DFT results

## CrU2Se6 [P21/c]
r2SCAN results
resistivity times mean free path along worst axis: 136 ×10⁻¹⁶ Ω m²
spin polarisation of current: 34 %

## MoRhIr6 [P-6m2]
r2SCAN results
resistivity times mean free path along worst axis: 8.15 ×10⁻¹⁶ Ω m²